## tetragonal GeO2, complex of a substitutional silicon impurity at the germanium site and a germanium-site vacancy, charge -3, spin 1/2, about C1 symmetry, nucleus: Ge with 6 O at 1.86 to 1.91 Å, 4.37 Å from the atom with the most spin
PBEsol on HSE06 geometries results
germanium-73 quadrupole coupling constant (QCC): 15.6 MHz
N↑ − N↓ in the atom's Voronoi cell: 0.000 electrons

## cubic Y2O3, complex of a substitutional germanium impurity at the yttrium site and a substitutional nitrogen impurity at the oxygen site, charge +3, spin 1/2, on the Y site with 6 O at a mean 2.28 Å, about C1 symmetry, nucleus: Ge with 4 O at 1.85 to 1.94 Å and 1 N at 1.90 Å, part of the defect, 1.9 Å from the atom with the most spin
PBEsol on HSE06 geometries results
germanium-73 quadrupole coupling constant (QCC): -9.69 MHz
N↑ − N↓ in the atom's Voronoi cell: -0.003 electrons

## quartz (SiO2) (P3221), complex of a substitutional germanium impurity at the silicon site and a substitutional sulfur impurity at the oxygen site, charge -1, spin 1/2, about C1 symmetry, nucleus: Ge with 3 O at 1.81 to 1.84 Å and 1 S at 2.39 Å, part of the defect and with the most spin
PBEsol on HSE06 geometries results
remark: a lower, rearranged state exists; the sign means little, as η is near 1
germanium-73 quadrupole coupling constant (QCC): 31.8 MHz